Simulation summary

| Crystal | Space group | System | Theory | Remark | Result |
|---|---|---|---|---|---|
| aluminium nitride (AlN) | - | lithium incorporated on the aluminum sublattice, charge -1, spin 1/2, about C3v symmetry, nucleus: N with 3 Al at 1.82 to 1.85 Å and 1 Li at 1.95 Å, 3.34 Å from the atom with the most spin, mean of 3 alike | r2SCAN on HSE06 geometries | the sign means little, as η is near 1 | ¹⁴N quadrupole coupling constant e²qQ/h -0.53 MHz |
| wurtzite GaN | P63mc | Al on Ga's site next to Zn on Ga's site, charge 0, spin 1/2, about C1 symmetry, nucleus: N with 3 Ga at 1.91 to 1.95 Å and 1 Zn at 1.98 Å, 3.34 Å from the atom with the most spin | r2SCAN on HSE06 geometries | the sign means little, as η is near 1 | ¹⁴N quadrupole coupling constant e²qQ/h -0.72 MHz |
| β-trisilicon tetranitride | - | silicon antisite on the nitrogen site adjacent to titanium incorporated on the silicon sublattice, charge +3, spin 1, on the N site with 3 Si at a mean 1.74 Å, about Cs symmetry, nucleus: N with 3 Si at 1.74 to 1.78 Å and 1 Ti at 2.59 Å, 2.59 Å from the atom with the most spin, mean of 2 alike | r2SCAN on HSE06 geometries | - | ¹⁴N quadrupole coupling constant e²qQ/h -1.63 MHz; site spin magnetisation (Voronoi-cell integration) 0.018 electrons |
| BN | F-43m | C on N's site next to Mg on B's site, charge +1, spin 1/2, about C1 symmetry, nucleus: N with 3 B at 1.52 to 1.53 Å and 1 Mg at 1.93 Å, with the most spin | r2SCAN on HSE06 geometries | probably depends on the cell's size | ¹⁴N quadrupole coupling constant e²qQ/h -0.55 MHz; site spin magnetisation (Voronoi-cell integration) 0.271 electrons |